First-principles data

At the harmonic transition-state theory on rev-vdW-DF2 level, the reaction cyclo[CH$_{2}$CH$_{2}$CH$_{2}$CHCH]* → cyclo[CH$_{2}$CH$_{2}$CHCHCH]* + H* on Al-terminated NiAl(100) (remark: this method missed its lab check on barriers) shows a 200 °C forward rate constant, log10(k/s⁻¹) of 5.1, a 300 °C forward rate constant, log10(k/s⁻¹) of 6.5, a 400 °C forward rate constant, log10(k/s⁻¹) of 7.5, a log10 of the reverse rate constant in s⁻¹ at 300 °C, per site at unit coverages of 2.9 and a base-10 logarithm of the reactive sticking coefficient at 300 °C of 0.0. At the transition-state theory on r2SCAN+rVV10 level, the reaction SbH3(g) → SbH2* + H* (dissociative adsorption; SbH2 goes to the In atom and H to the P atom) at two bonded surface atoms (bare In and bare P) on pristine InP(110) (periodic cell with a 1.47 nm² cross section) (remark: this method missed its lab check on barriers) shows a log10 of the pseudo-first-order rate constant (s⁻¹) for reaction of a free site with the gas at 1 Torr and 400 °C of 0.1, a log10 of the pseudo-first-order rate constant (s⁻¹) for reaction of a free site with the gas at 1 Torr and 550 °C of 0.6, a log10 of the pseudo-first-order rate constant (s⁻¹) for reaction of a free site with the gas at 1 Torr and 700 °C of 1.0, a decadic logarithm of the unimolecular rate constant (s⁻¹) for reaction of the adsorbed complex at 400 °C of 5.9, a decadic logarithm of the unimolecular rate constant (s⁻¹) for reaction of the adsorbed complex at 550 °C of 7.2 and a decadic logarithm of the unimolecular rate constant (s⁻¹) for reaction of the adsorbed complex at 700 °C of 8.0. At the rev-vdW-DF2 level, CF$_{4}$(ads) on Rh(100) shows a zero-point energy change on adsorption (ΔZPE) of 0.02 eV, a net charge of the adsorbed species by Bader analysis of -0.04 e, a work function change upon adsorption at one adsorbate per 1.16 nm² of -0.07 eV and a largest harmonic frequency of the adsorbed species of 1188 cm^-1. According to HSE06, the Ga vacancy complexed with a Sn-for-Ga substitution in zinc-blende gallium arsenide (F$\bar{4}$3m) (charge -1, spin 1/2, about C1 symmetry, nucleus: As with 3 Ga at 2.45 to 2.46 Å, with the most spin) (remark: probably depends on the cell's size; sensitive to the k-mesh; the isotropic part lacks core polarization; in a test radical the isotropic part was over 25% off the all-electron value) has a ⁷⁵As hyperfine principal component A$_{1}$ (ordered by increasing magnitude) of 242 MHz, an intermediate-magnitude principal value of the ⁷⁵As hyperfine tensor of 244 MHz and a ⁷⁵As hyperfine principal component A$_{zz}$ (largest in magnitude) of 710 MHz. At the TASK level, an O vacancy near the interface of amorphous Al2O3 on bixbyite In2O3(001) (5.2 Å into the amorphous Al2O3 from interface 1) (remark: one site in one model; shallow levels aren't counted; the defect moves or rebonds away from this site; a lower structure may be missing) shows an equilibrium charge state at any Fermi energy within the band gap of bixbyite-phase In$_{2}$O$_{3}$ of 2 e. According to HSE06 on r2SCAN geometries, a Zn atom (bonded to 4 O; 2.47 Å from the defect) at interstitial H (charge -1; as H on metal; nearest metals Zn at 1.6 Å, In at 1.9 Å, Zn at 2.5 Å, Ga at 3.5 Å and Ga at 3.5 Å) in amorphous InGaZnO$_{4}$ (remark: such values missed their lab check; a learned potential made the glass; usually not the lowest form at this charge) has a ⁶⁷Zn quadrupole coupling constant (C_Q) of 22.1 MHz. According to rev-vdW-DF2//r2SCAN+rVV10, the removal of one surface atom as SiF2(g) on initially clean Si(111)-(2×2) adatom–rest-atom surface after adsorption of 2.6 F atoms per nm² (lateral cell area of 1.53 nm²) (remark: not checked against measurements; a rebuilt layer, which a real surface needn't reach; an upper bound) has an energy of removal at the most favourable site found, using surface ligands where any are needed of 3.57 eV. According to ωB97M-V//ωB97X-D3(BJ), PtF$_{6}$ + N$_{2}$H$_{4}$ → Pt(NH$_{2}$NH)F$_{5}$ + HF (gas-phase protonolysis) (remark: this method missed its lab check on activation energies; strong spin-orbit coupling is left out) has a ΔH‡(298 K) relative to separated reactants on the triplet surface of -201.2 kJ mol⁻¹.